Computed values

With DFT-r2SCAN, we obtain for RaZnCO<sub>3</sub>F<sub>2</sub> [#176] a m*<sub>DOS</sub> (electrons) of 0.49 m_0, an effective conduction band density of states (300 K) of 8.7e+18 cm^-3, an energy separation to the next conduction band of 0.59 eV, an effective mass of holes of 36 m_0, a m*<sub>DOS</sub>,h of 31 m_0 and a N<sub>v</sub> at 300 K of 4.4e+21 cm^-3. Calculations on Rh<sub>3</sub>K<sub>2</sub>RbF<sub>12</sub> [#166] with DFT-r2SCAN yield a m*<sub>DOS</sub> (electrons) of 14 m_0, an effective conduction band density of states (300 K) of 1.3e+21 cm^-3, an energy separation to the next conduction band of 0.00 eV, an effective mass of holes of 14 m_0, a m*<sub>DOS</sub>,h of 12 m_0 and a N<sub>v</sub> at 300 K of 1e+21 cm^-3. With DFT-r2SCAN, we obtain for copper(II) oxysulfate (Cu<sub>2</sub>O(SO<sub>4</sub>)) [#58] a m*<sub>DOS</sub> (electrons) of 5.3 m_0, an effective conduction band density of states (300 K) of 3.1e+20 cm^-3, a spacing of the two lowest conduction bands in the spin channel of the CBM of 0.02 eV, an effective mass of holes of 39 m_0, a m*<sub>DOS</sub>,h of 22 m_0 and a N<sub>v</sub> at 300 K of 2.6e+21 cm^-3. Calculations on CoZn<sub>2</sub>AsO<sub>6</sub> [#15] with r²SCAN+U yield a m*<sub>DOS</sub> (electrons) of 4.5 m_0, an effective conduction band density of states (300 K) of 2.4e+20 cm^-3, an energy separation to the next conduction band of 0.00 eV, an effective mass of holes of 4.8 m_0, a m*<sub>DOS</sub>,h of 7.0 m_0 and a N<sub>v</sub> at 300 K of 4.7e+20 cm^-3. With r²SCAN+rVV10, we obtain for high-temperature trithallium lead pentabromide a m*<sub>DOS</sub> (electrons) of 1.9 m_0, an effective conduction band density of states (300 K) of 6.6e+19 cm^-3, an energy separation to the next conduction band of 0.04 eV, an effective mass of holes of 2.0 m_0, a m*<sub>DOS</sub>,h of 3.0 m_0 and a N<sub>v</sub> at 300 K of 1.3e+20 cm^-3. Calculations on NbTiBiO<sub>6</sub> [#1] with DFT-r2SCAN yield a m*<sub>DOS</sub> (electrons) of 4.1 m_0, an effective conduction band density of states (300 K) of 2.1e+20 cm^-3, an energy separation to the next conduction band of 0.18 eV, an effective mass of holes of 1.7 m_0, a m*<sub>DOS</sub>,h of 4.7 m_0 and a N<sub>v</sub> at 300 K of 2.5e+20 cm^-3. Calculations on CrLa<sub>2</sub>O<sub>2</sub>Se<sub>2</sub> [#2] with DFT-r2SCAN yield a m*<sub>DOS</sub> (electrons) of 2.2 m_0, an effective conduction band density of states (300 K) of 8.4e+19 cm^-3, a spacing of the two lowest conduction bands in the spin channel of the CBM of 0.36 eV, an effective mass of holes of 2.8 m_0, a m*<sub>DOS</sub>,h of 4.5 m_0 and a N<sub>v</sub> at 300 K of 2.4e+20 cm^-3. With r²SCAN+rVV10, we obtain for K<sub>5</sub>Rb<sub>2</sub>O<sub>2</sub>Br<sub>3</sub> [#139] a m*<sub>DOS</sub> (electrons) of 0.41 m_0, an effective conduction band density of states (300 K) of 6.5e+18 cm^-3, an energy separation to the next conduction band of 0.80 eV, an effective mass of holes of 1.9 m_0, a m*<sub>DOS</sub>,h of 5.2 m_0 and a N<sub>v</sub> at 300 K of 3e+20 cm^-3. Calculations on V<sub>2</sub>HfNa<sub>3</sub>Se<sub>6</sub> [#12] with DFT-r2SCAN yield a m*<sub>DOS</sub> (electrons) of 17 m_0, an effective conduction band density of states (300 K) of 1.7e+21 cm^-3, a spacing of the two lowest conduction bands in the spin channel of the CBM of 0.97 eV, an effective mass of holes of 2.7 m_0, a m*<sub>DOS</sub>,h of 4.0 m_0 and a N<sub>v</sub> at 300 K of 2e+20 cm^-3. Calculations on SrCaB<sub>5</sub>O<sub>9</sub>Cl·H<sub>2</sub>O [#1] with DFT-r2SCAN yield a m*<sub>DOS</sub> (electrons) of 0.55 m_0, an effective conduction band density of states (300 K) of 1e+19 cm^-3, an energy separation to the next conduction band of 1.00 eV, an effective mass of holes of 4.5 m_0, a m*<sub>DOS</sub>,h of 6.6 m_0 and a N<sub>v</sub> at 300 K of 4.3e+20 cm^-3. With r²SCAN+rVV10, we obtain for CdAgRbS<sub>2</sub> [#67] a m*<sub>DOS</sub> (electrons) of 0.40 m_0, an effective conduction band density of states (300 K) of 6.4e+18 cm^-3, an energy separation to the next conduction band of 0.60 eV, an effective mass of holes of 1.0 m_0, a m*<sub>DOS</sub>,h of 1.1 m_0 and a N<sub>v</sub> at 300 K of 3.1e+19 cm^-3. With DFT-r2SCAN, we obtain for AgK<sub>2</sub>ClF<sub>6</sub> [#2] a m*<sub>DOS</sub> (electrons) of 4.7 m_0, an effective conduction band density of states (300 K) of 2.6e+20 cm^-3, an energy separation to the next conduction band of 2.87 eV, an effective mass of holes of 7.1 m_0, a m*<sub>DOS</sub>,h of 13 m_0 and a N<sub>v</sub> at 300 K of 1.2e+21 cm^-3. Calculations on sulvanite Cu3NbS4 [P-43m] with DFT-r2SCAN yield a m*<sub>DOS</sub> (electrons) of 2.7 m_0, an effective conduction band density of states (300 K) of 1.1e+20 cm^-3, an energy separation to the next conduction band of 0.54 eV, an effective mass of holes of 0.98 m_0, a m*<sub>DOS</sub>,h of 2.3 m_0 and a N<sub>v</sub> at 300 K of 8.5e+19 cm^-3. Calculations on SnFrAs [#186] with r²SCAN+rVV10 yield a m*<sub>DOS</sub> (electrons) of 0.24 m_0, an effective conduction band density of states (300 K) of 3e+18 cm^-3, an energy separation to the next conduction band of 0.49 eV, an effective mass of holes of 0.26 m_0, a m*<sub>DOS</sub>,h of 0.90 m_0 and a N<sub>v</sub> at 300 K of 2.1e+19 cm^-3. Calculations on CaNa<sub>2</sub>Ge<sub>6</sub>O<sub>14</sub> [#5] with DFT-r2SCAN yield a m*<sub>DOS</sub> (electrons) of 0.39 m_0, an effective conduction band density of states (300 K) of 6.1e+18 cm^-3, an energy separation to the next conduction band of 2.65 eV, an effective mass of holes of 5.8 m_0, a m*<sub>DOS</sub>,h of 7.2 m_0 and a N<sub>v</sub> at 300 K of 4.9e+20 cm^-3. With r²SCAN+rVV10, we obtain for CdBiSe<sub>2</sub>Cl [#12] a m*<sub>DOS</sub> (electrons) of 0.34 m_0, an effective conduction band density of states (300 K) of 4.9e+18 cm^-3, an energy separation to the next conduction band of 0.71 eV, an effective mass of holes of 0.68 m_0, a m*<sub>DOS</sub>,h of 3.6 m_0 and a N<sub>v</sub> at 300 K of 1.7e+20 cm^-3. Calculations on ZnIn2Po4 [I-4] with r²SCAN+rVV10 yield a m*<sub>DOS</sub> (electrons) of 0.041 m_0, an effective conduction band density of states (300 K) of 2.1e+17 cm^-3, an energy separation to the next conduction band of 0.85 eV, an effective mass of holes of 0.38 m_0, a m*<sub>DOS</sub>,h of 0.93 m_0 and a N<sub>v</sub> at 300 K of 2.2e+19 cm^-3. With r²SCAN+rVV10, we obtain for monoclinic C7H5AgN2 [P2_1/c] a m*<sub>DOS</sub> (electrons) of 5.6 m_0, an effective conduction band density of states (300 K) of 3.3e+20 cm^-3, an energy separation to the next conduction band of 0.00 eV, an effective mass of holes of 1.9 m_0, a m*<sub>DOS</sub>,h of 2.6 m_0 and a N<sub>v</sub> at 300 K of 1e+20 cm^-3. Calculations on bustamite-type FeCaSi<sub>2</sub>O<sub>6</sub> with r²SCAN+U yield a m*<sub>DOS</sub> (electrons) of 0.32 m_0, an effective conduction band density of states (300 K) of 4.4e+18 cm^-3, a spacing of the two lowest conduction bands in the spin channel of the CBM of 2.07 eV, a separation between the spin-up and spin-down conduction band minima of 0.12 eV, a m*<sub>DOS</sub>,h of 19 m_0 and a N<sub>v</sub> at 300 K of 2.1e+21 cm^-3. Calculations on C10H13NO5 [P-1] with r²SCAN+rVV10 yield a m*<sub>DOS</sub> (electrons) of 6.8 m_0, an effective conduction band density of states (300 K) of 4.5e+20 cm^-3, an energy separation to the next conduction band of 0.02 eV, an effective mass of holes of 3.2 m_0, a m*<sub>DOS</sub>,h of 3.7 m_0 and a N<sub>v</sub> at 300 K of 1.8e+20 cm^-3. Calculations on RhCeSi [#62] with DFT-r2SCAN yield a m*<sub>DOS</sub> (electrons) of 9.4 m_0, an effective conduction band density of states (300 K) of 7.2e+20 cm^-3, a spacing of the two lowest conduction bands in the spin channel of the CBM of 0.00 eV, an effective mass of holes of 3.3 m_0, a m*<sub>DOS</sub>,h of 9.1 m_0 and a N<sub>v</sub> at 300 K of 6.9e+20 cm^-3. Calculations on Tutton salt Rb<sub>2</sub>Mn(SeO<sub>4</sub>)<sub>2</sub>·6H<sub>2</sub>O with r²SCAN+U yield a m*<sub>DOS</sub> (electrons) of 0.40 m_0, an effective conduction band density of states (300 K) of 6.4e+18 cm^-3, a spacing of the two lowest conduction bands in the spin channel of the CBM of 0.58 eV, a separation between the spin-up and spin-down conduction band minima of 0.06 eV, a m*<sub>DOS</sub>,h of 11 m_0 and a N<sub>v</sub> at 300 K of 8.7e+20 cm^-3. With r²SCAN+rVV10, we obtain for CsICl<sub>6</sub> [#15] a m*<sub>DOS</sub> (electrons) of 4.3 m_0, an effective conduction band density of states (300 K) of 2.2e+20 cm^-3, an energy separation to the next conduction band of 0.00 eV, an effective mass of holes of 2.5 m_0, a m*<sub>DOS</sub>,h of 2.3 m_0 and a N<sub>v</sub> at 300 K of 8.6e+19 cm^-3. Calculations on Cd<sub>2</sub>SrTl<sub>3</sub>F<sub>9</sub> [#164] with DFT-r2SCAN yield a m*<sub>DOS</sub> (electrons) of 1.3 m_0, an effective conduction band density of states (300 K) of 3.8e+19 cm^-3, an energy separation to the next conduction band of 0.69 eV, an effective mass of holes of 4.4 m_0, a m*<sub>DOS</sub>,h of 6.3 m_0 and a N<sub>v</sub> at 300 K of 3.9e+20 cm^-3.